First-principles data

formula & symmetry & case & functional & remark & result \\
\hline
CdScInSe4 & P222, orthorhombic & - & MACE-MPA-0 (machine-learned potential) & - & transverse elastic wave velocity in the polycrystal 1.553 km/s; elastic-constant Debye temperature TD 164.8 K \\
AgCuAs2S2(100) surface & Pmn21, orthorhombic & thickness t = 7.6 Å & DFT (PBEsol) & - & electronic DOS in a window of about ±0.2 eV centered on the Fermi energy 0.327 states/eV per atom \\
NbWSe4 & P-6m2, hexagonal & neutral V_Se (next to 3 W), 24-atom supercell, referenced to the pure elements & optB88-vdW & doubtful: it includes the strain energy of another functional's geometry & formation energy 3.52 eV \\
InGaAl2N4 & Pm & neutral Cu interstitial, 32-atom cell & DFT (PBEsol) & - & largest displacement magnitude among host-lattice atoms 0.186 Å \\
TaSn2S5Se & - & neutral Sn-on-S antisite (site 3 of 3) in a sheet, 36-atom cell & r2SCAN meta-GGA & doubtful & WF 5.53 eV \\
InGaN2(100) surface & Pmn21, orthorhombic & thickness t = 10.2 Å & DFT (PBE) & - & ⟨dNN⟩ 1.979 Å; vertical distance between the film's topmost and bottommost nuclei 8.848 Å; minimum atomic pair distance r_min 1.855 Å \\
WGeSi & I4mm & (110) surface, 11.5 Å film & DFT (PBEsol) & - & ⟨dNN⟩ 2.550 Å; vertical distance between the film's topmost and bottommost nuclei 9.584 Å; minimum atomic pair distance r_min 2.482 Å \\
Ga2AlP3(11-20) surface & P3m1, trigonal & thickness t = 3.9 Å & DFT (PBE) & - & conduction band minimum below the vacuum level 3.76 eV \\